| compound | case | method | remark | partial charge of the attacked silicon from Bader analysis [e] | Bader charge on the leaving Si atom [e] | QTAIM charge of the molecule's Br atom [e] | net atomic charge of the transferred H from Bader analysis [e] |
|---|---|---|---|---|---|---|---|
| amorphous SiC:H dielectric whose H atomic fraction is 42% (represented by Si40C44H60) | reaction Si-Si + HBr → Si-Br + H-Si of one molecule with one Si-Si bond, at one 2.39 Å bond picked for a low transition state, for a low product and as typical, with the attacked Si bonded to 2 C and 2 Si, and the leaving Si to 1 H, 2 C and 1 Si at angles of 98°, 116° and 116° to the bond, with the molecule beside it, before it reacts | r²SCAN+rVV10 | the glass is a bond-switching model | 1.58 | 1.99 | -0.29 | 0.22 |